r2SCAN predicts that Zr$_{4}$CN$_{3}$ [R-3m] (+4.5% shear strain between [0001] and [1-100]) has a ⟨d$_{NN}$⟩ of 2.277 Å, a shortest C–neighbor distance in the first coordination shell of 2.288 Å and a longest center-to-vertex distance in the C coordination polyhedron of 2.334 Å.
HSE06 gives CeSnO$_{4}$ [P4/mmm] (-4.5% biaxial strain in the (001) plane, other dimensions held) a ⟨d$_{NN}$⟩ of 2.170 Å, a shortest Ce–neighbor distance in the first coordination shell of 2.257 Å and a longest center-to-vertex distance in the Ce coordination polyhedron of 2.257 Å.
HSE06 gives low-pressure Mg$_{3}$BN$_{3}$ (+1.6% biaxial strain in the (10-10) plane, other dimensions held) a ⟨d$_{NN}$⟩ of 1.753 Å, a shortest N–neighbor distance in the first coordination shell of 1.341 Å and a longest center-to-vertex distance in the N coordination polyhedron of 2.069 Å.
r2SCAN predicts that γ-TiAl [P4/mmm] (+1.2% shear strain between [001] and [110]) has a ⟨d$_{NN}$⟩ of 2.815 Å, a shortest Ti–neighbor distance in the first coordination shell of 2.815 Å and a longest center-to-vertex distance in the Ti coordination polyhedron of 2.858 Å.
r2SCAN gives LuSb2O4Cl [P4/mmm] (+2.4% biaxial strain in the (100) plane, other dimensions held) a ⟨d$_{NN}$⟩ of 2.336 Å, a shortest Sb–neighbor distance in the first coordination shell of 2.154 Å and a longest center-to-vertex distance in the Sb coordination polyhedron of 2.180 Å.
r2SCAN gives InGa$_{4}$P$_{4}$Sb [R3m] (+6.75% shear strain between [11-20] and [1-100]) a ⟨d$_{NN}$⟩ of 2.389 Å, a shortest Ga–neighbor distance in the first coordination shell of 2.343 Å and a longest center-to-vertex distance in the Ga coordination polyhedron of 2.565 Å.
r2SCAN predicts that LaCuO3 [R-3c] (+2.4% uniaxial strain along [11-20], other dimensions held) has a ⟨d$_{NN}$⟩ of 2.061 Å, a shortest La–neighbor distance in the first coordination shell of 2.473 Å and a longest center-to-vertex distance in the La coordination polyhedron of 2.788 Å.
r2SCAN predicts that Mg$_{3}$ZnO$_{4}$ [C2/m] (+1.5% biaxial strain in the (100) plane, other dimensions held) has a ⟨d$_{NN}$⟩ of 2.121 Å, a shortest O–neighbor distance in the first coordination shell of 2.113 Å and a longest center-to-vertex distance in the O coordination polyhedron of 2.157 Å.
HSE06 predicts that AlTaO$_{4}$ [F-43m] (on the lattice of AlVO4) has a ⟨d$_{NN}$⟩ of 1.675 Å and an average Ta-site bond length (4 nearest neighbors) of 1.780 Å.
HSE06 gives RbLiCd$_{3}$O$_{4}$ [Cm] (+1% uniaxial strain along [010], other dimensions held) a ⟨d$_{NN}$⟩ of 2.188 Å, a shortest Li–neighbor distance in the first coordination shell of 1.976 Å and a longest center-to-vertex distance in the Li coordination polyhedron of 2.120 Å.
rVV10 predicts that Ge$_{2}$Sn$_{3}$S$_{7}$Se$_{3}$ [P3m1] (on the lattice of Ti2Sn3S7Se3) has a ⟨d$_{NN}$⟩ of 2.595 Å and an average Ge-site bond length (6 nearest neighbors) of 2.573 Å.
r2SCAN predicts that Si3C [R3m] has a ⟨d$_{NN}$⟩ of 2.024 Å, a shortest Si–neighbor distance in the first coordination shell of 1.912 Å and a longest center-to-vertex distance in the Si coordination polyhedron of 2.340 Å.
HSE06 gives chalcopyrite ZnSnN$_{2}$ (+1% biaxial strain in the (001) plane, other dimensions held) a ⟨d$_{NN}$⟩ of 2.072 Å, a shortest N–neighbor distance in the first coordination shell of 2.070 Å and a longest center-to-vertex distance in the N coordination polyhedron of 2.079 Å.
r2SCAN gives SrMg2InSn [I4mm] (+1.8% shear strain between [110] and [001]) a ⟨d$_{NN}$⟩ of 3.013 Å, a shortest Mg–neighbor distance in the first coordination shell of 2.908 Å and a longest center-to-vertex distance in the Mg coordination polyhedron of 2.937 Å.
r2SCAN gives BaCa$_{3}$Ge$_{8}$ [R32] (-4.5% uniaxial strain along [0001], other dimensions held) a ⟨d$_{NN}$⟩ of 2.672 Å, a shortest Ge–neighbor distance in the first coordination shell of 2.453 Å and a longest center-to-vertex distance in the Ge coordination polyhedron of 2.477 Å.
r2SCAN gives Hf$_{2}$AlC [R3m] (on the lattice of Hf2GaC) a ⟨d$_{NN}$⟩ of 2.427 Å and an average Al-site bond length (13 nearest neighbors) of 3.147 Å.
r2SCAN+D3(BJ) predicts that Zr$_{2}$SiAsTe$_{2}$ [P-4m2] (on the lattice of Zr2GeAsTe2) has a ⟨d$_{NN}$⟩ of 2.854 Å and an average Si-site bond length (8 nearest neighbors) of 2.786 Å.
r2SCAN+D3(BJ) gives AgAuBr$_{2}$Cl$_{2}$ [P-1] (-4.5% biaxial strain in the (001) plane, other dimensions held) a ⟨d$_{NN}$⟩ of 2.410 Å, a shortest Au–neighbor distance in the first coordination shell of 2.305 Å and a longest center-to-vertex distance in the Au coordination polyhedron of 2.452 Å.
r2SCAN gives MgSc$_{2}$GeO$_{6}$ [R3] (on the lattice of MgSc2SnO6) a ⟨d$_{NN}$⟩ of 1.995 Å and an average Ge-site bond length (6 nearest neighbors) of 1.957 Å.
r2SCAN gives SrN$_{3}$Br [P2$_{1}$/m] (on the lattice of SrN3Cl) a ⟨d$_{NN}$⟩ of 1.855 Å and an average Br-site bond length (16 nearest neighbors) of 3.335 Å.
r2SCAN gives LaV2CoIr [Cmcm] (on the lattice of LaTi2CoIr) a ⟨d$_{NN}$⟩ of 2.572 Å and an average V-site bond length (4 nearest neighbors) of 2.431 Å.
r2SCAN predicts that Ba$_{2}$AgAuSb$_{2}$ [Pc] (+1% uniaxial strain along [100], other dimensions held) has a ⟨d$_{NN}$⟩ of 3.058 Å, a shortest Sb–neighbor distance in the first coordination shell of 2.763 Å and a longest center-to-vertex distance in the Sb coordination polyhedron of 2.788 Å.
r2SCAN predicts that monoclinic Ga$_{2}$S$_{3}$ (at 2 GPa) (remark: doubtful: two programs disagree under PBEsol) has a ⟨d$_{NN}$⟩ of 2.236 Å, a shortest Ga–neighbor distance in the first coordination shell of 2.193 Å and a longest center-to-vertex distance in the Ga coordination polyhedron of 2.316 Å.
r2SCAN predicts that Cu$_{2}$CdSnTe$_{4}$ [I-42m] (+2.25% uniaxial strain along [100], other dimensions held) has a ⟨d$_{NN}$⟩ of 2.665 Å, a shortest Cu–neighbor distance in the first coordination shell of 2.606 Å and a longest center-to-vertex distance in the Cu coordination polyhedron of 2.608 Å.